| compound | space group | system | method | remark | result |
|---|---|---|---|---|---|
| TaNbWC₃(110) slab | I4mm, no. 107 | slab thickness = 6.6 Å | DFT (PBE) | doubtful: it includes the strain energy of another functional's geometry | surface energy σ 1.4 J m⁻² |
| Ga₅AlSb₆ | P3m1, no. 156 | V(Sb)⁰ (site 4 of 6), supercell of 36 atoms | DFT (PBE) | doubtful | net spin magnetization integrated over the cell 0.333 Bohr magnetons; largest local spin magnetic moment μ_spin 0.023 Bohr magnetons |
| TaN | - | (10-10)-oriented film, t ≈ 8 Å, outermost Ta atoms replaced with Nb | DFT (PBE) | - | N(E) within ~0.2 eV of EF 0.460 states/eV per atom |
| In₆P₅As | R3, no. 146 | - | PET-OMAD-S (machine-learned potential) | - | atomic volume 26 Å³ per atom |